Simulation summary

β-ZrF4(100) with one added ZrF4 unit, ligand transfer F* + B(CH3)3 → CH3* + BF(CH3)2, which hands CH3 to the added Zr atom (originally bonded to 6 F), 1.54 nm² cell
functional: r2SCAN+rVV10
C-Zr separation at the saddle point (bond formed in the reaction): 2.28 angstrom
B-F separation at the saddle point (bond formed in the reaction): 1.43 angstrom
B-C separation at the saddle point (bond broken in the reaction): 2.39 angstrom
F-Zr separation at the saddle point (bond broken in the reaction): 2.18 angstrom
ω<sub>imag</sub> at the TS, lower bound on its absolute value: 153 cm⁻¹